With evGW0@r²SCAN, we obtain for the cesium rubidium calcium hydride CsRbCaH<sub>4</sub> in #63 a computed E<sub>gap</sub> of 6.1 eV.
Calculations on the (10-11) facet of Fe-Ga compound Fe<sub>3</sub>Ga<sub>2</sub> in #166 (6.7 Å thick) with PBEsol+DMFT yield a computed E<sub>gap</sub> of 0.0 eV.
With HSE12, we obtain for a (001)-oriented film of terbium scandium germanide TbScGe (approx. thickness 8 Å, Y instead of the outermost Tb) a computed E<sub>gap</sub> of 0.0 eV.
With HSE06, we obtain for the (100) facet of La-Bi compound La<sub>3</sub>Bi<sub>7</sub> in #65 (9.7 Å thick) a computed E<sub>gap</sub> of 0.0 eV.
Calculations on the (100) surface of CdHg2Te3 in I-4m2 (6.9 Å film) with HSE06 yield a computed E<sub>gap</sub> of 1.6 eV.
Calculations on the (100) facet of Pt-Ni compound PtNi<sub>8</sub> in #139 (7.5 Å thick) with HSE06 yield a computed E<sub>gap</sub> of 0.0 eV.
Calculations on the (11-20) facet of Co-Ag-Al compound Co<sub>2</sub>AgAl in #187 (6.7 Å thick) with HISS yield a computed E<sub>gap</sub> of 0.0 eV.
With LDA, we obtain for the Co-Ir-Pt-Al compound Co<sub>2</sub>IrPtAl<sub>12</sub> in #6 a computed E<sub>gap</sub> of 0.0 eV.
With HSE06, we obtain for a (110)-oriented antifluorite GeMg<sub>2</sub> surface (9.0 Å thick) a computed E<sub>gap</sub> of 0.8 eV. When bulk GeMg2 (Fm-3m) is measured, the band gap is 0.57 eV.
With HSE06+D3(BJ), we obtain for a two-dimensional crystal of Mo<sub>2</sub>Se<sub>5</sub>TeV in #8 (N = 2 layers) (remark: doubtful) a computed E<sub>gap</sub> of 0.3 eV.
Calculations on the (11-20) facet of silver indium selenide AgInSe<sub>2</sub> in #166 (5.9 Å thick) with r²SCAN yield a computed E<sub>gap</sub> of 0.0 eV. Experimentally, bulk AgInSe2 (chalcopyrite, I-42d) has a band gap of 1.24 eV (300 K).
Calculations on a (100) slab of BaPdAlSi2 in I-4m2, tetragonal (slab thickness = 6.4 Å) with PBEsol+SOC yield a computed E<sub>gap</sub> of 0.0 eV.
Calculations on the Ca-Pt-Au-Al compound CaPtAuAl<sub>2</sub> in #129 with HSE06 yield a computed E<sub>gap</sub> of 0.0 eV.
Calculations on Ca<sub>3</sub>Ge<sub>6</sub>Ni<sub>2</sub>PdPt<sub>3</sub> in #22 with HSE12 yield a computed E<sub>gap</sub> of 0.0 eV.
Calculations on the (100) facet of lithium chloride LiCl<sub>2</sub> in #2 (14.0 Å thick) with PBEsol yield a computed E<sub>gap</sub> of 2.7 eV.
Calculations on a (001)-oriented CN<sub>2</sub>Ti<sub>3</sub> surface in #129 (12.7 Å thick) with PBEsol yield a computed E<sub>gap</sub> of 0.0 eV.
Calculations on the (110) facet of Zr-Cu-In compound ZrCu<sub>2</sub>In in #225 (6.7 Å thick) with vdW-DF-cx yield a computed E<sub>gap</sub> of 0.0 eV.
With HSE06, we obtain for the (010) facet of barium scandium gold selenide BaScAuSe<sub>3</sub> in #11 (4.1 Å thick) a computed E<sub>gap</sub> of 2.6 eV.
With LDA, we obtain for CSSe<sub>2</sub>Tl<sub>2</sub> in #9 a computed E<sub>gap</sub> of 1.3 eV.
With r²SCAN, we obtain for the Fe-Co-Ni compound Fe<sub>2</sub>CoNi<sub>2</sub> in #166 a computed E<sub>gap</sub> of 0.0 eV.
With PBEsol, we obtain for a (110)-oriented film of Hf<sub>3</sub>NSi (thickness ≈ 10 Å, indices referred to the ordered cell, Ti substituted for the outermost Hf) a computed E<sub>gap</sub> of 0.0 eV.
With HSE06, we obtain for the (110) surface of Hf5NbRu4 in P4/mmm (9.1 Å film) a computed E<sub>gap</sub> of 0.0 eV.
With HSE06, we obtain for the (001) facet of tantalum germanide TaGe in #198 (7.6 Å thick) a computed E<sub>gap</sub> of 0.0 eV.
With PBEsol, we obtain for Sc4Y4As4BiSb3 in R3m a computed E<sub>gap</sub> of 0.0 eV.
Calculations on BiS<sub>4</sub>SbSc<sub>2</sub> in #5 with HSEsol yield a computed E<sub>gap</sub> of 0.0 eV.
With PBEsol, we obtain for the (010) surface of La5Ga2 in Ibam (15.0 Å film) a computed E<sub>gap</sub> of 0.0 eV.
Calculations on a (100)-oriented Pb<sub>3</sub>S<sub>2</sub>Se surface in #71 (8.4 Å thick) with HSEsol+SOC yield a computed E<sub>gap</sub> of 1.3 eV.
With PBEsol, we obtain for the (110) surface of HfZr3VN5 in I4mm (6.7 Å film) (remark: not the ground state) a computed E<sub>gap</sub> of 0.0 eV.
With r²SCAN, we obtain for ordered CdTe<sub>0.25</sub>Se<sub>0.75</sub> in #215 a computed E<sub>gap</sub> of 0.9 eV.
Calculations on the (101) facet of W-Mo compound WMo<sub>8</sub> in #139 (8.9 Å thick) with HSE06 yield a computed E<sub>gap</sub> of 0.0 eV.
Calculations on the Mn-Fe-Ni compound Mn<sub>2</sub>Fe<sub>3</sub>Ni<sub>2</sub> in #12 with PBEsol (remark: not the ground state; doubtful) yield a computed E<sub>gap</sub> of 0.0 eV.
With PBEsol, we obtain for the Mn-Cu-Ga compound MnCuGa in #194 a computed E<sub>gap</sub> of 0.0 eV.